At the WC level, tetragonal Ca3Ga2O6 in #139 shows a calculated E_gap of 1.56 eV.
According to DFT (r2SCAN), Cs2CdSbH in P21/m (on the lattice of Cs2CdAsH) has a hole effective mass (harmonic mean over directions) of 0.342 m_0 and a median energy of optical transitions of 3.938 eV.
According to DFT-PBEsol, monoclinic K2Pt4SeS5 in #8 has an electron band mass of 0.42 m_0.
According to DFT-PBEsol, TcAgF6 in R-3 has a V/N of 14.5 Å3/atom.
At the HSE06+D3 level, HfZrPdS6 in P1 (+1% biaxial strain in the (010) plane) shows a calculated E_gap of 1.54 eV.
At the BEEF-vdW level, monoclinic NiGe (nickel germanide) in #12 (+1.5% biaxial strain in the (001) plane) shows a D(E) averaged from about 0.2 eV below to about 0.2 eV above EF of 0.406 states/eV per atom.
At the MACE-MPA-0 (machine-learned potential) level, orthorhombic SrSiOSe2 in #19 shows a V/N of 24.0 Å3/atom.
At the hybrid DFT (HSE06) level, rhombohedral MgHg2ZnTe4 in #160 (R3m order with 40% unlike pairs) shows a calculated E_gap of 0.93 eV.
At the DD-RSH-CAM level, K3Mg2F7 in I4/mmm shows a calculated E_gap of 13.56 eV.
According to BEEF-vdW, trigonal SnZnTe2 in #156 has an electron band mass of 0.12 m_0.
According to PET-MAD-S 1.6 (machine-learned potential), rhombohedral CsTaBr6 (cesium hexabromotantalate(V)) in #148 has an elastic constant C11 of 18.96 GPa, an elastic constant C12 of 8.89 GPa, an elastic constant C13 of 3.79 GPa, an elastic constant C33 of 19.05 GPa and an elastic constant C44 of 1.01 GPa.
According to DFT (LDA), monoclinic C34H22S4 in #12 (at 1 GPa) has an electron band mass of 1.63 m_0.
At the rev-vdW-DF2 level, rhombohedral CB4Cl6O in #160 (+4.5% shear strain between [0001] and [11-20]) (remark: doubtful: the result may have an error that comes from the set-up or the analysis) shows an electron band mass of 3.00 m_0.
At the DFT-PBEsol level, Fe2Co2Ni in R3m shows a magnetic moment of 1.74 μB/atom.
According to HSE06+BSE, hexagonal Xe (xenon) in #194 (at 4.5 GPa) has a 589 nm refractive index with excitonic contributions included of 1.893. In experiments on Xe (solid, Fm-3m) at ambient pressure, the refractive index is 1.485 (at 589 nm, 80 K).
At the DFT-PBEsol level, orthorhombic NaAcPb2S4 in #22 shows a configurational energy (I4/mmm ordering taken as zero) of 18.98 meV/atom.